Relaxed structures from a DFT study of these cases:
- an O vacancy with added F near the interface of amorphous SiO2 on β-Ga2O3(-201)
- an O vacancy near the interface of amorphous SiO2 on β-Ga2O3(-201)

They can include metastable forms and reference structures, such as a clean host or a free molecule. Learned potentials proposed many of the starting structures, and made any amorphous part.

A periodic cell (FGa60O155Si33, charge +1), relaxed in r2SCAN:
249
Lattice="10.5862 0 0 0.3246 10.5813 0 0 0 27.0751" pbc="T T T"
Ga 4.106 6.846 0.312
Ga 8.008 0.606 0.369
Ga 10.281 2.899 0.627
Ga 1.774 4.773 0.682
O 9.796 1.118 0.839
O 3.525 5.176 0.859
O 5.836 7.185 0.898
O 8.065 9.407 0.893
O 8.979 6.542 1.044
O 1.437 3.044 1.134
O 2.073 0.342 1.228
Ga 6.391 8.851 1.303
O 10.772 8.893 1.262
O 6.96 1.651 1.415
O 3.045 8.013 1.384
O 4.13 2.391 1.475
O 6.311 4.487 1.455
O 5.15 10.123 1.514
O 9.091 3.864 1.573
O 0.85 5.985 1.687
Ga 4.575 4.1 2.211
Ga 0.169 0.092 2.272
Ga 5.332 1.224 2.329
Ga 7.46 3.249 2.297
Ga 6.603 6.117 2.318
Ga 9.049 8.471 2.265
Ga 2.49 2.107 2.408
Ga 1.486 7.56 2.42
Ga 3.539 9.62 2.405
Ga 9.71 5.468 2.522
O 7.218 8.008 2.97
O 0.808 1.528 3.326
O 1.722 9.325 3.324
O 9.543 10.064 3.264
O 3.004 3.683 3.413
O 7.974 5.324 3.443
O 5.102 5.688 3.388
O 10.059 7.295 3.409
O 3.509 0.752 3.454
O 5.802 2.886 3.452
O 6.375 0.117 3.64
O 8.541 2.296 3.666
O 0.14 4.397 3.74
O 4.547 8.556 3.675
O 2.327 6.553 3.792
Ga 8.048 0.616 4.158
Ga 10.245 2.693 4.189
Ga 1.858 4.83 4.218
Ga 4.058 6.885 4.243
Ga 6.212 9.054 4.24
Ga 1.561 9.431 5.207
Ga 3.441 0.943 5.29
Ga 5.617 3.089 5.252
Ga 7.795 5.229 5.278
Ga 9.956 7.323 5.269
O 3.227 9.855 5.849
O 5.113 1.425 5.887
O 7.297 3.568 5.882
O 9.474 5.663 5.904
O 1.039 7.789 5.861
O 0.077 0.042 6.011
O 7.908 0.724 6.047
O 6.606 6.42 6.018
O 8.751 8.518 5.982
O 2.287 2.145 6.076
O 10.116 2.818 6.071
O 4.465 4.261 6.079
O 1.695 4.922 6.088
O 3.868 7.042 6.094
O 6.037 9.177 6.069
Ga 9.418 10.041 7.014
Ga 6.121 0.369 7.109
Ga 0.729 1.56 7.062
Ga 8.329 2.463 7.054
Ga 2.922 3.672 7.092
Ga 10.535 4.551 7.089
Ga 5.072 5.804 7.077
Ga 2.1 6.679 7.055
Ga 7.224 7.933 7.072
Ga 4.251 8.812 7.09
O 9.523 1.222 8.073
O 1.14 3.314 8.137
O 3.288 5.421 8.088
O 0.566 6.085 8.129
O 5.469 7.571 8.072
O 2.708 8.205 8.112
O 7.641 9.679 8.062
O 4.88 10.357 8.113
O 6.812 1.882 8.189
O 8.982 3.946 8.178
O 1.716 0.508 8.339
O 6.107 4.75 8.333
O 8.263 6.844 8.299
O 10.418 8.974 8.274
O 3.941 2.628 8.394
Ga 9.966 7.284 8.82
Ga 5.625 3.082 8.947
Ga 7.802 5.164 8.869
Ga 1.536 9.401 8.852
Ga 3.406 0.948 8.969
Ga 9.346 1.365 9.895
Ga 3.092 5.567 9.914
Ga 5.259 7.743 9.909
Ga 7.443 9.805 9.908
Ga 1.024 3.412 9.991
O 4.781 6.04 10.409
O 6.982 8.103 10.43
O 9.124 10.302 10.445
O 0.38 1.822 10.609
O 2.672 3.914 10.613
O 5.937 0.344 10.726
O 2.033 6.827 10.721
O 9.827 7.324 10.688
O 4.167 8.96 10.672
O 1.315 9.468 10.698
O 3.132 1.171 10.79
O 5.669 3.285 10.842
O 10.45 4.63 10.843
O 7.699 5.206 10.766
O 8.284 2.345 11.259
Ga 7.988 7.038 11.609
Ga 10.221 9.198 11.601
Ga 5.628 5.015 11.694
Ga 0.545 6.226 11.669
Ga 2.693 8.39 11.745
Ga 6.41 1.754 11.842
Ga 8.924 4.175 11.816
Ga 1.481 0.708 11.895
Ga 4.641 10.451 11.948
Ga 3.538 2.816 12.025
O 8.666 8.649 12.478
O 6.37 6.426 12.624
O 10.375 0.193 12.657
O 4.789 1.597 12.747
O 2.934 10.018 12.703
O 0.719 7.874 12.82
Ga 9.116 1.441 12.896
O 1.921 2.325 12.929
O 4.221 4.433 12.86
O 1.441 5.171 12.987
O 8.944 5.918 12.959
O 3.668 7.279 12.969
O 5.709 9.372 13.153
O 7.464 0.776 13.29
O 9.652 3.163 13.288
F 6.869 3.665 13.546
Ga 7.483 9.527 13.526
Ga 3.1 5.706 13.632
Ga 0.83 3.566 13.719
Ga 5.397 7.631 13.707
Si 8.417 6.571 14.432
O 7.367 7.831 14.503
Si 0.568 7.888 14.454
O 0.868 9.384 14.936
O 1.67 6.848 15.042
O 9.781 7.235 15.03
Si 6.992 3.899 15.166
O 7.821 5.281 15.271
O 0.697 4.208 15.424
O 4.798 7.226 15.377
O 9.216 0.345 15.646
O 7.682 2.539 15.663
O 5.497 3.999 15.746
O 3.113 5.137 15.699
Si 1.471 5.497 15.96
Si 0.461 10.41 16.11
O 1.096 1.127 16.313
Si 8.098 1.2 16.483
O 3.176 2.762 16.458
Si 4.09 4.079 16.532
Si 4.815 8.011 16.752
O 3.87 9.355 16.838
O 6.814 0.321 16.925
O 6.344 8.449 17.143
Si 2.061 1.97 17.334
O 0.893 5.949 17.367
O 0.491 9.501 17.431
O 8.904 1.629 17.802
O 4.199 7.111 17.969
Si 6.707 9.748 18.028
O 4.311 4.543 18.065
O 2.966 1.016 18.242
O 8.088 4.09 18.162
O 1.232 2.927 18.347
Si 3.766 10.071 18.306
O 9.075 6.402 18.671
Si 4.798 5.905 18.848
O 6.407 6.045 18.751
Si 10.696 6.26 18.758
O 5.318 10.083 18.845
Si 8.424 2.692 18.907
Si 0.956 9.179 18.952
O 7.957 9.489 19.03
Si 7.847 5.422 19.073
O 2.549 9.387 19.152
O 0.68 7.64 19.319
O 7.026 2.201 19.568
O 0.482 5.047 19.736
Si 0.579 3.437 19.756
O 10.518 10.095 19.825
O 9.674 2.823 19.914
Si 8.974 9.787 20.272
O 4.276 5.975 20.369
O 7.843 4.948 20.616
O 8.074 0.454 21.098
Si 6.904 1.552 21.062
O 1.396 3.066 21.07
O 5.455 0.876 21.27
O 9.081 8.552 21.313
O 3.283 10.304 21.723
Si 7.262 4.352 22.017
Si 4.365 5.619 21.967
O 7.287 2.732 22.092
Si 4.111 0.826 22.17
O 3.534 2.316 22.198
O 5.702 4.735 22.167
Si 2.324 3.354 22.359
O 3.005 4.819 22.354
O 0.868 8.803 22.54
Si 9.807 8.666 22.768
Si 2.146 9.79 22.828
O 4.502 6.901 22.945
O 8.246 4.939 23.144
O 1.175 0.596 23.319
O 9.26 10.023 23.487
O 9.305 7.358 23.582
O 4.552 0.508 23.69
O 1.45 3.113 23.728
O 3.057 9.197 24.021
Si 8.257 6.226 24.126
O 6.722 6.647 24.27
Si 0.903 1.739 24.402
Si 5.212 7.19 24.406
O 9.908 1.621 24.744
O 5.516 8.769 24.696
Si 4.393 9.901 24.653
Si 8.984 0.256 24.883
O 8.721 5.781 25.593
O 4.265 6.666 25.591
O 7.665 0.729 25.657
O 1.643 1.449 25.832
O 9.923 9.708 25.898
O 4.068 10.5 26.124
O 0.231 7.234 26.295
O 1.8 9.386 26.329
Si 2.246 0.185 26.667
O 10.725 4.636 26.701
Si 9.791 6.039 26.75
Si 0.367 8.786 26.681

A periodic cell (FGa60O155Si33, net moment 1 μB), relaxed in r2SCAN:
249
Lattice="10.5862 0 0 0.3246 10.5813 0 0 0 27.0751" pbc="T T T"
Ga 4.11 6.854 0.32
Ga 8.009 0.611 0.373
Ga 10.283 2.903 0.632
Ga 1.781 4.775 0.68
O 9.801 1.119 0.825
O 3.533 5.176 0.841
O 5.843 7.191 0.888
O 8.066 9.409 0.878
O 8.986 6.553 1.037
O 1.443 3.044 1.118
O 2.075 0.346 1.22
O 10.776 8.899 1.249
Ga 6.393 8.857 1.312
O 6.955 1.662 1.4
O 6.314 4.491 1.443
O 3.044 8.021 1.374
O 4.131 2.394 1.465
O 5.148 10.128 1.502
O 9.088 3.878 1.555
O 0.849 5.997 1.664
Ga 4.58 4.102 2.207
Ga 0.172 0.094 2.272
Ga 5.332 1.227 2.327
Ga 7.461 3.256 2.295
Ga 6.606 6.12 2.312
Ga 9.052 8.473 2.256
Ga 2.493 2.111 2.404
Ga 1.487 7.562 2.422
Ga 3.544 9.623 2.409
Ga 9.712 5.475 2.523
O 7.225 8.009 2.96
O 9.543 10.067 3.247
O 0.81 1.537 3.309
O 1.726 9.328 3.314
O 3.512 0.756 3.446
O 5.802 2.889 3.444
O 3.004 3.691 3.397
O 7.975 5.324 3.434
O 5.1 5.693 3.372
O 10.068 7.299 3.398
O 6.383 0.112 3.618
O 8.549 2.293 3.642
O 0.151 4.394 3.716
O 4.561 8.552 3.66
O 2.337 6.548 3.774
Ga 8.051 0.617 4.157
Ga 10.247 2.696 4.189
Ga 1.863 4.83 4.223
Ga 4.065 6.886 4.247
Ga 6.223 9.053 4.246
Ga 5.614 3.095 5.25
Ga 1.561 9.436 5.206
Ga 3.438 0.948 5.289
Ga 7.793 5.237 5.277
Ga 9.955 7.333 5.266
O 1.044 7.788 5.845
O 3.233 9.854 5.834
O 5.115 1.426 5.87
O 7.298 3.57 5.863
O 9.479 5.666 5.885
O 0.074 0.051 5.99
O 7.905 0.73 6.036
O 6.599 6.432 6.003
O 8.745 8.529 5.966
O 2.28 2.153 6.059
O 10.114 2.827 6.06
O 4.458 4.271 6.064
O 1.693 4.929 6.083
O 3.865 7.048 6.089
O 6.035 9.185 6.067
Ga 9.416 10.05 7.011
Ga 6.117 0.375 7.108
Ga 0.725 1.566 7.058
Ga 8.326 2.469 7.052
Ga 2.918 3.676 7.091
Ga 10.53 4.559 7.09
Ga 5.07 5.809 7.076
Ga 2.097 6.686 7.058
Ga 7.222 7.94 7.072
Ga 4.248 8.819 7.093
O 9.527 1.221 8.057
O 1.138 3.319 8.13
O 3.286 5.427 8.084
O 0.562 6.094 8.124
O 5.467 7.575 8.068
O 2.704 8.213 8.107
O 7.641 9.684 8.058
O 4.877 10.364 8.108
O 6.807 1.887 8.175
O 8.977 3.957 8.164
O 1.718 0.51 8.328
O 6.104 4.752 8.323
O 8.263 6.846 8.287
O 10.421 8.975 8.259
O 3.937 2.632 8.382
Ga 9.96 7.292 8.824
Ga 5.622 3.083 8.949
Ga 7.797 5.169 8.875
Ga 1.531 9.409 8.854
Ga 3.404 0.954 8.971
Ga 9.334 1.387 9.887
Ga 3.087 5.569 9.913
Ga 5.258 7.75 9.908
Ga 7.446 9.816 9.91
Ga 1.011 3.417 9.99
O 4.775 6.049 10.411
O 6.981 8.11 10.424
O 9.131 10.308 10.437
O 0.383 1.818 10.61
O 2.663 3.919 10.614
O 5.936 0.346 10.739
O 2.033 6.829 10.731
O 9.819 7.335 10.692
O 4.165 8.968 10.672
O 1.31 9.469 10.7
O 3.135 1.177 10.791
O 5.649 3.286 10.844
O 10.436 4.637 10.844
O 7.681 5.222 10.774
O 8.275 2.35 11.278
Ga 7.978 7.052 11.62
Ga 10.212 9.21 11.606
Ga 5.641 5.022 11.687
Ga 0.532 6.234 11.664
Ga 2.687 8.404 11.738
Ga 8.913 4.18 11.828
Ga 1.477 0.72 11.901
Ga 6.408 1.761 11.856
Ga 3.544 2.819 12.017
Ga 4.642 10.457 11.951
O 8.655 8.661 12.486
O 6.359 6.441 12.633
O 10.373 0.196 12.671
O 2.931 10.027 12.706
O 4.784 1.601 12.759
O 0.711 7.881 12.829
Ga 9.111 1.448 12.898
O 1.927 2.332 12.938
O 4.225 4.44 12.862
O 1.421 5.178 12.993
O 8.932 5.934 12.978
O 3.657 7.3 12.979
O 5.704 9.38 13.168
O 7.462 0.786 13.327
O 9.65 3.17 13.312
Ga 7.48 9.539 13.549
F 6.848 3.683 13.595
Ga 3.089 5.71 13.585
Ga 0.828 3.566 13.728
Ga 5.389 7.642 13.711
Si 8.417 6.584 14.448
O 7.363 7.838 14.527
Si 0.57 7.891 14.46
O 1.674 6.851 15.049
O 9.783 7.249 15.049
O 0.88 9.385 14.954
Si 6.999 3.917 15.201
O 7.832 5.297 15.306
O 0.719 4.209 15.443
O 4.795 7.251 15.39
O 9.223 0.344 15.684
O 7.692 2.557 15.701
O 5.513 4.017 15.809
O 3.123 5.153 15.761
Si 1.486 5.505 15.971
Si 0.473 10.413 16.122
O 1.106 1.132 16.33
Si 8.105 1.21 16.5
O 3.199 2.76 16.495
Si 4.094 4.092 16.571
Si 4.815 8.026 16.764
O 6.815 0.339 16.948
O 3.872 9.372 16.863
O 6.342 8.463 17.168
Si 2.065 1.979 17.35
O 0.889 5.969 17.373
O 0.513 9.508 17.45
O 8.906 1.633 17.829
O 4.203 7.122 17.984
Si 6.707 9.765 18.043
O 4.311 4.546 18.112
O 8.1 4.107 18.178
O 2.948 1.021 18.281
Si 3.768 10.082 18.332
O 1.231 2.94 18.358
O 9.075 6.424 18.686
O 6.41 6.059 18.768
Si 10.697 6.276 18.761
Si 8.428 2.707 18.921
Si 4.801 5.919 18.864
O 5.321 10.103 18.868
Si 0.967 9.185 18.968
O 7.96 9.503 19.044
Si 7.851 5.439 19.084
O 2.561 9.382 19.182
O 0.68 7.649 19.34
O 7.027 2.227 19.585
O 0.477 5.063 19.743
Si 0.579 3.454 19.763
O 10.529 10.108 19.838
O 9.676 2.838 19.932
Si 8.983 9.803 20.278
O 4.283 6.003 20.387
O 7.847 4.965 20.628
O 8.087 0.474 21.103
Si 6.915 1.569 21.074
O 1.397 3.09 21.079
O 5.469 0.888 21.284
O 9.085 8.567 21.318
O 3.295 10.321 21.721
Si 7.269 4.367 22.027
Si 4.373 5.637 21.979
O 7.295 2.747 22.108
Si 4.118 0.846 22.172
O 3.542 2.337 22.184
O 5.708 4.747 22.178
Si 2.332 3.371 22.363
O 3.013 4.836 22.367
O 0.877 8.817 22.538
Si 9.816 8.681 22.771
Si 2.155 9.806 22.825
O 4.514 6.92 22.951
O 8.254 4.954 23.151
O 1.183 0.614 23.306
O 9.268 10.039 23.482
O 9.318 7.371 23.583
O 4.547 0.538 23.696
O 1.463 3.125 23.732
O 3.068 9.213 24.015
Si 8.269 6.241 24.134
O 6.735 6.667 24.27
Si 0.913 1.748 24.402
Si 5.226 7.212 24.411
O 9.918 1.63 24.738
O 5.532 8.794 24.676
Si 4.401 9.918 24.653
Si 8.993 0.266 24.884
O 8.732 5.793 25.595
O 4.277 6.696 25.591
O 7.675 0.737 25.653
O 1.661 1.451 25.821
O 9.934 9.71 25.882
O 4.077 10.505 26.123
O 0.241 7.241 26.281
O 1.807 9.394 26.314
Si 2.254 0.188 26.668
O 0.149 4.641 26.689
Si 0.377 8.79 26.675
Si 9.808 6.045 26.754

A periodic cell (FGa60O155Si33, charge +1), relaxed in r2SCAN:
249
Lattice="10.5862 0 0 0.3246 10.5813 0 0 0 27.0751" pbc="T T T"
Ga 8.006 0.597 0.378
Ga 4.101 6.846 0.382
Ga 10.287 2.886 0.633
Ga 1.781 4.761 0.697
O 9.799 1.104 0.826
O 3.53 5.162 0.881
O 5.842 7.179 0.922
O 8.064 9.395 0.884
O 8.983 6.519 1.013
O 1.44 3.032 1.138
O 2.065 0.34 1.232
Ga 6.392 8.847 1.329
O 10.766 8.891 1.25
O 6.952 1.641 1.41
O 3.029 8.016 1.406
O 4.125 2.378 1.48
O 6.312 4.476 1.457
O 5.141 10.113 1.51
O 9.088 3.854 1.559
O 0.848 5.985 1.676
Ga 4.579 4.082 2.225
Ga 0.171 0.085 2.275
Ga 5.328 1.211 2.333
Ga 7.46 3.236 2.295
Ga 6.607 6.102 2.329
Ga 9.051 8.472 2.266
Ga 2.489 2.097 2.421
Ga 1.47 7.551 2.442
Ga 3.537 9.613 2.425
Ga 9.71 5.458 2.508
O 7.232 8.001 2.977
O 0.804 1.523 3.323
O 1.715 9.318 3.331
O 9.542 10.06 3.256
O 5.801 2.87 3.45
O 3.003 3.67 3.421
O 7.983 5.317 3.439
O 5.102 5.676 3.39
O 10.067 7.291 3.397
O 3.504 0.737 3.461
O 6.379 0.097 3.628
O 8.544 2.283 3.651
O 0.142 4.385 3.724
O 4.561 8.538 3.672
O 2.332 6.535 3.789
Ga 8.046 0.607 4.159
Ga 10.241 2.687 4.193
Ga 1.856 4.816 4.225
Ga 4.061 6.872 4.252
Ga 6.221 9.038 4.255
Ga 1.56 9.42 5.219
Ga 3.436 0.926 5.302
Ga 5.617 3.072 5.253
Ga 7.799 5.216 5.28
Ga 9.955 7.314 5.266
O 5.115 1.403 5.873
O 7.301 3.55 5.864
O 9.483 5.649 5.893
O 1.042 7.77 5.853
O 3.232 9.832 5.851
O 0.072 0.032 6.006
O 7.909 0.709 6.04
O 6.606 6.415 6
O 8.745 8.506 5.971
O 2.271 2.133 6.062
O 10.108 2.807 6.068
O 4.462 4.25 6.063
O 1.689 4.911 6.091
O 3.87 7.029 6.096
O 6.04 9.162 6.077
Ga 9.41 10.03 7.013
Ga 6.122 0.349 7.109
Ga 0.717 1.554 7.065
Ga 8.324 2.453 7.06
Ga 2.912 3.659 7.078
Ga 10.526 4.541 7.102
Ga 5.081 5.788 7.068
Ga 2.099 6.664 7.06
Ga 7.224 7.916 7.08
Ga 4.256 8.792 7.108
O 9.521 1.205 8.075
O 1.122 3.304 8.142
O 3.3 5.404 8.075
O 0.567 6.074 8.142
O 5.476 7.543 8.08
O 2.708 8.182 8.113
O 7.646 9.663 8.07
O 4.882 10.346 8.105
O 6.802 1.864 8.158
O 8.971 3.941 8.165
O 10.423 8.948 8.245
O 1.717 0.487 8.319
O 6.117 4.729 8.309
O 8.266 6.818 8.283
O 3.926 2.611 8.351
Ga 9.953 7.274 8.816
Ga 1.531 9.385 8.829
Ga 3.403 0.936 8.947
Ga 5.612 3.059 8.908
Ga 7.8 5.148 8.893
Ga 9.386 1.304 9.909
Ga 3.153 5.508 9.898
Ga 5.301 7.675 9.935
Ga 7.476 9.779 9.931
Ga 0.976 3.408 10.008
O 4.827 5.974 10.448
O 7.022 8.067 10.425
O 9.189 10.22 10.423
O 0.439 1.761 10.586
O 2.646 3.888 10.601
O 4.224 8.94 10.647
O 9.829 7.297 10.69
O 1.337 9.4 10.674
O 6.023 0.321 10.805
O 3.19 1.147 10.765
O 5.604 3.214 10.769
O 7.687 5.205 10.776
O 2.095 6.726 10.795
O 10.353 4.567 10.869
O 8.352 2.247 11.242
Ga 0.493 6.176 11.61
Ga 10.253 9.156 11.627
Ga 5.786 4.918 11.717
Ga 7.976 7.022 11.669
Ga 2.723 8.414 11.684
Ga 1.525 0.709 11.892
Ga 6.468 1.808 11.895
Ga 3.609 2.765 11.944
Ga 4.718 10.435 11.946
Ga 8.818 4.117 11.953
O 8.684 8.624 12.5
O 6.361 6.447 12.628
O 10.429 0.15 12.663
O 2.981 10.018 12.669
O 4.832 1.578 12.756
O 4.246 4.4 12.803
O 0.747 7.839 12.815
Ga 9.157 1.391 12.908
O 1.991 2.301 12.9
F 7.044 3.691 12.868
O 1.36 5.126 12.933
O 3.682 7.343 12.945
O 8.919 5.886 13.051
Ga 3.053 5.71 13.158
O 5.738 9.349 13.198
O 9.715 3.09 13.34
O 7.52 0.75 13.39
Ga 7.51 9.505 13.558
Ga 0.89 3.501 13.722
Ga 5.406 7.606 13.727
Si 8.492 6.572 14.525
Si 0.68 7.831 14.453
O 7.421 7.806 14.573
O 1.788 6.751 14.977
O 0.993 9.329 14.964
O 9.876 7.246 15.06
O 0.952 4.127 15.432
O 4.803 7.237 15.393
O 7.986 5.327 15.525
O 9.345 0.382 15.649
O 7.756 2.595 15.791
Si 1.628 5.468 15.991
Si 0.602 10.426 16.073
O 1.236 1.158 16.245
Si 7.289 4.074 16.234
O 3.215 5.19 16.198
O 5.69 4.144 16.286
Si 8.178 1.166 16.466
O 3.407 2.717 16.665
Si 4.809 8.005 16.762
O 6.896 0.276 16.885
Si 4.175 4.111 16.897
O 3.875 9.357 16.872
O 6.342 8.431 17.171
Si 2.142 1.965 17.349
O 0.798 5.995 17.261
O 0.602 9.611 17.451
O 8.918 1.605 17.841
O 7.858 4.093 17.95
O 4.19 7.116 17.996
Si 6.734 9.743 18.011
O 1.261 2.944 18.312
O 2.867 0.95 18.35
Si 3.777 10.042 18.352
O 4.332 4.518 18.471
O 9.087 6.274 18.64
Si 10.729 6.278 18.692
O 6.388 6.157 18.803
O 5.354 10.126 18.831
Si 8.383 2.692 18.87
Si 4.765 6.004 18.991
Si 0.998 9.212 18.963
O 7.991 9.492 19.016
Si 7.784 5.468 19.064
O 2.599 9.289 19.211
O 0.584 7.69 19.265
O 6.996 2.265 19.557
Si 0.628 3.515 19.696
O 0.645 5.125 19.688
O 9.639 3.08 19.763
O 10.558 10.133 19.839
Si 9.006 9.818 20.253
O 7.783 4.824 20.518
O 4.284 6.237 20.498
O 8.101 0.521 21.028
Si 6.888 1.569 21.052
O 1.325 3.079 21.06
O 5.454 0.878 21.262
O 9.08 8.595 21.307
O 3.28 10.303 21.718
Si 7.219 4.357 21.995
Si 4.335 5.677 22.029
O 3.507 2.321 22.135
O 7.256 2.743 22.094
O 5.671 4.764 22.13
Si 4.097 0.834 22.158
Si 2.299 3.357 22.33
O 2.982 4.825 22.314
O 0.862 8.818 22.546
Si 9.8 8.702 22.77
Si 2.147 9.799 22.834
O 8.22 5.02 23.051
O 4.476 6.896 23.06
O 1.181 0.61 23.313
O 9.247 10.066 23.465
O 9.281 7.399 23.575
O 4.54 0.533 23.679
O 1.452 3.118 23.712
O 3.065 9.212 24.022
Si 8.254 6.249 24.119
O 6.722 6.651 24.332
Si 0.903 1.748 24.404
Si 5.219 7.212 24.491
O 9.907 1.635 24.734
O 5.525 8.8 24.717
Si 4.395 9.926 24.66
Si 8.987 0.268 24.884
O 8.774 5.739 25.54
O 7.671 0.732 25.662
O 4.265 6.703 25.663
O 1.637 1.457 25.831
O 9.936 9.698 25.862
O 4.064 10.533 26.121
O 0.236 7.233 26.276
O 1.804 9.392 26.327
Si 2.241 0.194 26.676
O 0.16 4.623 26.694
Si 9.811 6.023 26.732
Si 0.371 8.782 26.674
